First-principles data

Task: estimate the DFT-PBE result for W4Ag (Fmmm) ((001) in-plane biaxial strain of +2.4%).
Answer: volume 16.9 Å³ per atom